DFT results

At the HSE06 on r2SCAN geometries level, an O atom (bonded to 3 In and 1 Zn; 3.52 Å from the defect) at interstitial H (charge -1; as H on metal; nearest metals Zn at 1.7 Å, In at 2.0 Å, In at 3.0 Å, Zn at 3.1 Å and In at 3.5 Å) in In-Ga-Zn oxide (amorphous, 5:1:3 metal atomic ratio) (remark: such values missed their lab check; a learned potential made the glass; usually not the lowest form at this charge) shows a quadrupole coupling C_Q of ¹⁷O of 0.63 MHz.